Simulation summary

At the G₀W₀@r²SCAN level, rhombohedral phosphoryl nitride (PON) (R32, rhombohedral) shows a minimum vertical band gap from one-shot GW with spin-orbit coupling of 8.60 eV and a calculated difference between the direct and fundamental band gaps (G0W0+SOC) of 0.16 eV.